Simulation summary

Formula  System  Functional  Remark  Result
OH-terminated amorphous SiO2 (4.1 OH nm⁻²)  reaction [C6H5O]* + MoO2Cl2 → Cl* + [C6H5O]MoO2Cl at a full inhibitor layer of phenol (bound by phenol + OH* → C6H5O* + H2O; 4.1 per nm²), less one molecule per cell,, in-plane cell area 1.45 nm², pressure of the gas 10 Pa  transition-state theory on optB88-vdW//r²SCAN+rVV10  not checked against measurements; one patch of a glass that a learned potential made; the slab has a lower form; with estimated vibrations  decadic logarithm of the rate coefficient in s⁻¹ for reaction out of the adsorbed state at 400 °C -1.9
clean Ru(0001)  reaction [C2H5O]* + HfCl4 → Cl* + [C2H5O]HfCl3 at a full inhibitor layer of ethanol (bound by EtOH → C2H5O* + ½ H2; 5.7 per nm²), in-plane cell area 1.57 nm², pressure of the gas 10 Pa  transition-state theory on optB88-vdW//r²SCAN+rVV10  not checked against measurements; a lower path may exist; from a constrained structure, not a true saddle; the top may be a constrained point on the way into the layer; with estimated vibrations  decadic logarithm of the rate coefficient in s⁻¹ for reaction out of the adsorbed state at 250 °C 9.2
bare Cu(111)  reaction [C4H7O2]* + Ru(tmm)(CO)3 → [C4H7O2]Ru(tmm)(CO)2* + CO (Ru(tmm)(CO)3 = tricarbonyl(trimethylenemethane)ruthenium) at a full inhibitor layer of butanoic acid (bound by nPrCOOH → C4H7O2* + ½ H2; 6.1 per nm²), 1.48 nm² cell, gas at 10 Pa  transition-state theory on optB88-vdW//r²SCAN+rVV10  not checked against measurements; from a constrained structure, not a true saddle; with estimated vibrations  decadic logarithm of the rate coefficient in s⁻¹ for reaction out of the adsorbed state at 250 °C -27.8
clean W(110)  reaction MoO2Cl2 → MoO2Cl* + Cl* at a full inhibitor layer of butanethiol (bound by BuSH → C4H9S* + ½ H2; 6.1 per nm²), less one molecule per cell,, in-plane cell area 1.48 nm², pressure of the gas 10 Pa  transition-state theory on rev-vdW-DF2//r²SCAN+rVV10  not checked against measurements; from a constrained structure, not a true saddle; the adsorbed precursor is ionized, so this holds only at about one per cell; the inhibitors move aside, over an unknown barrier; the reference layer relaxed to a lower form; the top may be a constrained point on the way into the layer; with estimated vibrations  decadic logarithm of the rate coefficient in s⁻¹ for reaction out of the adsorbed state at 400 °C 10.3